{"formula": "GeC", "sg": "P63/mmc", "xc": "rev-vdW-DF2", "volume per atom [Å3/atom]": 16}